antipolar Pbca HfO2 (001) slab in vacuum (8 cation layers), 10.0 x 5.2 x 5.0 Å reference cell for hkl, uncovered surfaces | one-shot HSE06 on r2SCAN+rVV10 orbitals and geometries (remark: not checked against measurements; the k-mesh can miss a band edge) | ionisation potential averaged over the two faces 7.84 eV | depth of the conduction band minimum below the vacuum level, averaged over both faces 2.61 eV | calculated VBM–CBM gap (counting any surface states) 5.23 eV
unsupported 6-cation-layer (011) slab cleaved from ferroelectric o-Hf0.5Zr0.5O2 (Pca21), polar direction c, Hf/Zr/Hf/Zr plane sequence, 1×2 slab cell, O²⁻ addition (positive face) and removal (negative face), 1 of each per 75 Å² cell | one-shot HSE06 on r2SCAN+rVV10 orbitals and geometries (remark: this method missed its lab check; the k-mesh can miss a band edge) | bulk-based ionization potential (IP) of the positive polar face 7.17 eV | ionization energy from the bulk VBM at the negative polar surface 6.89 eV
T-phase (P42/nmc) ZrO2 (100) film with 8 layers of metal ions and vacuum on both sides, orientation referred to a 3.6 Å × 3.6 Å × 5.2 Å cell, in-plane strain ε_xx = ε_yy = -1.5%, uncovered faces | one-shot HSE06 on r2SCAN+rVV10 orbitals and geometries (remark: not checked against measurements; the film left that phase as it relaxed, and what it became depends on the search; the k-mesh can miss a band edge) | ionisation potential averaged over the two faces 6.61 eV | depth of the conduction band minimum below the vacuum level, averaged over both faces 1.55 eV | calculated VBM–CBM gap (counting any surface states) 5.06 eV
a free-standing (11-20) film of 10 cation layers cut from wurtzite (P63mc) AlN, with 3 HF taken up on each face per 27 Å² cell | r2SCAN+rVV10 (remark: the same calculation in HSE06 missed its lab check; sensitive to the arrangement of H; the k-mesh can miss a band edge) | bulk-referenced ionization potential (average of the two surfaces) 7.13 eV
a free-standing (112) film of 6 cation layers cut from anatase (I41/amd) TiO2, at +2% biaxial strain, bare | one-shot HSE06 on r2SCAN+rVV10 orbitals and geometries (remark: this method missed its lab check; the k-mesh can miss a band edge) | bulk-referenced ionization potential (average of the two surfaces) 8.84 eV
a free-standing (001) film of 6 cation layers cut from θ (C2/m) Al2O3, indexed on a 11.8 × 2.9 × 5.6 Å cell, at -2% biaxial strain, bare | one-shot HSE06 on r2SCAN+rVV10 orbitals and geometries (remark: this method missed its lab check; the k-mesh can miss a band edge) | bulk-referenced ionization potential (average of the two surfaces) 8.02 eV